monoclinic Ag$_4$CuPd in C2/m
functional: r2SCAN meta-GGA
interband ε2 (0.5 eV): 16
interband ε2 (0.75 eV): 5.2
interband ε2 (1 eV): 2.9
interband ε2 (1.25 eV): 2.6
interband ε2 (1.5 eV): 4.9
interband ε2 (2 eV): 8.2

tetragonal perovskite TaSrO$_2$N
functional: r2SCAN meta-GGA
nearest neighbours (Ta–O): 2.02 Å
nearest neighbours (Ta–N): 2.05 Å
nearest neighbours (Sr–O): 2.61 Å

cubic Pt$_6$Mn$_2$B in Fm-3m
functional: r2SCAN meta-GGA
plasma frequency: 3.89 eV
rms Fermi velocity: 4.72 ×10⁵ m/s
resistivity times mean free path: 17.4 ×10⁻¹⁶ Ω m²
spin polarisation of current: 45 %

Ag3ZnGaAl in P21/m
functional: r2SCAN meta-GGA
bulk modulus: 96 GPa

rhombohedral Rh$_4$LaO$_8$ in R-3m
functional: r2SCAN meta-GGA
shear modulus: 58.1 GPa
Young's modulus: 150 GPa
Poisson ratio: 0.29
density: 6.32 g/cm³
hydrostatic bulk modulus: 109 GPa
universal anisotropy index: 1.6

triclinic Al$_2$Ga$_3$Zn in P-1
functional: r2SCAN meta-GGA
elastic constant (C24): -21.3 GPa
elastic constant (C25): -0.3 GPa
elastic constant (C26): 1.7 GPa
elastic constant (C34): -11.5 GPa
elastic constant (C35): 2.2 GPa
elastic constant (C36): 0.0 GPa

tetragonal GaAgSiSe$_4$ in I-4
functional: r²SCAN with spin–orbit coupling
r2SCAN gap with the coupling: 2.06 eV
expt.: GaAgSiSe4 (orthorhombic): band gap = 2.42 eV (100 K)

tetragonal Ti$_8$Sr$_5$Ba$_3$O$_{24}$ in P4/mmm
functional: r2SCAN meta-GGA
energy above hull: 5 meV/atom
cohesive energy: 6.45 eV/atom
density: 5.49 g/cm³

tetragonal Mn$_2$TaTi in P4/mmm
functional: r2SCAN meta-GGA
absorption of a small sphere in water (400 to 700 nm): 7.2 μm²/μm³
absorption of a small sphere in water (700 to 1350 nm): 5.6 μm²/μm³

monoclinic Ru$_3$NiSb$_8$ in P2/m
functional: HSE06 hybrid DFT
sizes of the largest moments within atomic spheres (Ru): 0.35 μB

tetragonal MnKSb in P4/nmm
functional: r²SCAN+rVV10
bulk over shear modulus: 1.65
longitudinal sound speed: 3.52 km/s
transverse sound speed: 2.04 km/s
mean sound speed: 2.26 km/s
Debye temperature: 219 K
minimum lattice thermal conductivity: 0.45 W/(m K)

RhPd12Pt3 in P4/mmm
functional: r2SCAN meta-GGA
states at the Fermi level per eV per atom of its element (Rh 4d): 1.60
states at the Fermi level per eV per atom of its element (Pd 4d): 1.27
states at the Fermi level per eV per atom of its element (Pt 5d): 1.47